Compound	Space group	Case	Theory	Remark	Result
La1 Pt1 Sn1	P31m, No. 157	Sb_Sn, site fraction 1/9	r2SCAN+rVV10	-	substitution energy E_sub 0.23 eV
CaRuFeSi2	I-4m2	neutral Si vacancy, 25-atom cell	HISS	doubtful: the cells may be in different spin or electronic states, so their differences needn't come from the stated change	near-Fermi-level density of states (DOS, window half-width ≈ 0.4 eV) 0.342 states/eV per atom
Co2 Fe3 Mn3 Ni4	P4mm, No. 99	-	PBEsol	-	lattice parameter a 2.438 Å; cell parameter along the c axis 21.15 Å
La3 N6 Ta2	-	(101)-oriented slab, around 12 angstroms thick, outermost tantalum swapped out for chromium	PBEsol	-	net spin moment 0.12 μB/atom
Ba4BiSe2	I41/amd	La substituting for Ba, 1 in 16	WC	doubtful: it includes the strain energy of another functional's geometry	substitution energy E_sub 0.75 eV
Al1 Co1 Ti2	R3m, No. 160	(11-20) facet, thickness t = 4.3 Å	r2SCAN	-	net spin moment 0.45 μB/atom
Ag1 Mg1 Y2	P4/mmm, No. 123	(110) facet, thickness t = 13.0 Å	r2SCAN	-	E_surf 1.08 J/m2
MgNiH3	Pm-3m	-	mBEEF	-	near-Fermi-level density of states (DOS, window half-width ≈ 0.4 eV) 0.121 states/eV per atom
Nb3 Rh1	Pm-3n, No. 223	As_Rh, site fraction 1/8	rev-vdW-DF2	doubtful: it includes the strain energy of another functional's geometry	substitution energy E_sub -0.26 eV
F1 Nb1 O3 Rb2	I4mm, No. 107	(100) facet, thickness t = 10.0 Å	HSE06	-	E_surf 0.56 J/m2
N3 Ta2 V1	P-6m2, No. 187	O_N (next to 6 Ta), site fraction 1/12	r2SCAN	-	near-Fermi-level density of states (DOS, window half-width ≈ 0.4 eV) 0.158 states/eV per atom
Al2 Pd1 Pt1 Zr2	P-6m2, No. 187	V_Zr^0, periodic cell with 36 atoms	MS1	-	near-Fermi-level density of states (DOS, window half-width ≈ 0.4 eV) 0.605 states/eV per atom